r²SCAN predicts that L11 PdPt (R-3m) has a density ρ of 16.58 g/cm3, a signed distance to the hull of all other phases (positive above) of -4 meV per atom, an E_coh per atom of 4.93 eV/atom and a total DOS at the Fermi energy of 1.62 per eV per atom.

r²SCAN predicts that PrGa (Cmcm) has a density ρ of 6.48 g/cm3, a signed distance to the hull of all other phases (positive above) of -19 meV per atom and a total DOS at the Fermi energy of 0.81 per eV per atom.

r2SCAN+rVV10 gives LiCd₂InTe₄ (I4̄2m) a r2SCAN phonon thermal conductivity in the a direction at 300 K from Boltzmann transport theory of 3.45 W/(m·K), a component of the lattice thermal conductivity tensor along b at 300 K (DFT-r2SCAN, BTE) of 3.45 W/(m·K), a lattice thermal conductivity κL in the c direction at 300 K from the phonon BTE with the r2SCAN functional of 3.66 W/(m·K), a mean free path above which phonons carry half of the heat at 300 K (Boltzmann transport, r²SCAN) of 126.5 nm, an isotropic average of the lattice thermal conductivity tensor at 300 K without isotopic disorder (phonon Boltzmann equation, r2SCAN meta-GGA) of 3.56 W/(m·K) and a four-phonon scattering fraction for heat-carrying modes at 300 K from the Boltzmann transport equation with r2SCAN of 27.0 %.

r²SCAN gives Ti₂NbGe₂ (P4/mbm) a width of the photon-energy interval showing hyperbolic behaviour of 0.00 eV, a chroma in the L*a*b* color space of 2, a L* of 76, an a* (redness/greenness) of 1, a b* of 2 and a smallest principal plasma frequency ħω_p of 3.17 eV.